K3 O2 Rb1 (P-4m2); r2SCAN, of the electrons alone, at long wavelengths; n: 1.737; birefringence: 0.001
B2 C1 Ti2 (P6_3/mmc); r2SCAN meta-GGA; formation energy from the elements: -1.05 eV/atom
Au1 Lu2 Na1 O4 (P-3m1); DD-r2SCANH with spin-orbit coupling; calculated bandgap energy: 4.15 eV
MnPd2F6 (Pbcn); r2SCAN+U; density: 5.22 g/cc; energy relative to the most stable decomposition products: 16 meV atom⁻¹
H2 Ni3 Pd4 (I-4m2); r2SCAN meta-GGA; density: 10.06 g/cc; atomisation energy per atom: 3.89 eV/atom; total density of states (TDOS) at E_F: 0.59 per eV per atom
CoTeO4 (Pnc2); r2SCAN+rVV10; largest local moment: 2.55 μB; μ_0M_s: 0.00 T; energy change from FM to the most stable non-FM ordering: -20 meV per magnetic atom
Lu2 Ni3 Re1 Sc2 (Pn-3m); r2SCAN meta-GGA; net magnetic moment μ: 0.00 Bohr magnetons per atom
GeSi2O6 (I-42m); r2SCAN meta-GGA; net magnetic moment μ: 0.00 Bohr magnetons per atom
BaAg2PbS4 (I222); r2SCAN meta-GGA; density: 5.49 g/cc; energy relative to the most stable decomposition products: 65 meV atom⁻¹; atomisation energy per atom: 3.57 eV/atom
Al2 Li1 Ti1 (P4/mmm); r2SCAN meta-GGA; atomic volume: 15.4 Å³ per atom
AgBaF5 (P-1); r2SCAN meta-GGA; net magnetic moment μ: 0.00 Bohr magnetons per atom
LiEuScTe3 (Cmcm); r2SCAN+rVV10 (remark: the magnetic order is undecided); net magnetic moment μ: 1.17 Bohr magnetons per atom
LiFe3Se3 (Pmmn); the learned potential PET-OMATPES, at its own relaxed structure and not DFT's; MLIP-relaxed volume: 19.35 Å³ per atom; MLIP formation energy (MLIP-relaxed structures): -0.473 eV/atom; formation energy with respect to competing phases, with relaxations and energies from the same ML interatomic potential: 19 meV atom⁻¹
Cs2 N1 Se6 (P-1); HSE06 hybrid DFT; calculated direct band gap: 1.81 eV
3C-SiC (F-43m); r2SCAN meta-GGA; density: 3.22 g/cc; energy relative to the most stable decomposition products: -299 meV atom⁻¹; atomisation energy per atom: 6.44 eV/atom; vs measured: density = 3.2 g/cm³ (cubic, 298 K), cohesive energy = 1227 kJ/mol (β, 0 K, from formation enthalpies)
C1 Os1 Tc2 (P-6m2); r2SCAN meta-GGA; density: 13.82 g/cc; energy relative to the most stable decomposition products: 14 meV atom⁻¹; atomisation energy per atom: 7.13 eV/atom; total density of states (TDOS) at E_F: 0.45 per eV per atom
Ca5Ir3O12 (P-62m); DFT (PBE); largest local moment: 0.50 μB; μ_0M_s: 0.00 T; magnitude of the spin polarisation of the Fermi-level density of states: 0.0 %; energy change from FM to the most stable non-FM ordering: -26 meV per magnetic atom
Al1 Ga1 Sb2 Se6 (Pmn2_1); r2SCAN+D3; net magnetic moment μ: 0.00 Bohr magnetons per atom
Ge5 La3 (Fdd2); r2SCAN+rVV10; density: 6.54 g/cc; energy relative to the most stable decomposition products: -16 meV atom⁻¹; atomisation energy per atom: 5.00 eV/atom; total density of states (TDOS) at E_F: 0.50 per eV per atom
Be4(BO4)(PO4) (I-4); r2SCAN meta-GGA; density: 3.25 g/cc; energy relative to the most stable decomposition products: 113 meV atom⁻¹; atomisation energy per atom: 6.06 eV/atom
P2 V3 W15 (I-4m2), spin polarisation off; r2SCAN meta-GGA; atomic volume: 15.3 Å³ per atom
AlTiTaO6 (Fdd2); DFT (PBE); net magnetic moment μ: 0.00 Bohr magnetons per atom
As2 Cs1 K1 O6 (P2_1); PET-MAD, harmonic (on a structure that the potential relaxed and DFT didn't); lowest zone-center optical phonon frequency (MLIP, imaginary shown as negative): 26 cm-1; maximum phonon frequency at Γ from a machine-learned interatomic potential (no NAC): 974 cm-1; lowest cell-doubling zone-boundary phonon frequency (MLIP, imaginary modes shown as negative): 18 cm-1; most negative phonon frequency (MLIP, 0 if no imaginary modes): 0 cm-1; highest phonon frequency from a machine-learned interatomic potential: 979 cm-1; first moment of the normalised phonon DOS from a machine-learned potential: 337 cm-1
Ge1 Li1 O5 Ta1 (C2/c); DFT (PBE); density: 5.47 g/cc; energy relative to the most stable decomposition products: -22 meV atom⁻¹; atomisation energy per atom: 5.95 eV/atom